ferroelectric Pca2_1 ZrO2(001) film sandwiched between N-terminated ZrN(111) electrodes under short-circuit conditions, 8 cation planes thick, rock-salt ZrN strained to fit the film, single domain, polarization counted from cubic fluorite by r2SCAN+rVV10 (remark: not checked against measurements) → mean out-of-plane polar cation-anion offset in the bulk 0.29 Å
a shorted capacitor of wurtzite Al0.67Sc0.33N (0001) between Pd(110) electrodes, 8 cation planes thick, ordered alloy with zigzag chains of the rarer cation, fcc Pd strained to fit the film, abrupt single-domain model by r2SCAN+rVV10 (remark: not checked against measurements) → mean out-of-plane polar cation-anion offset in the bulk 0.50 Å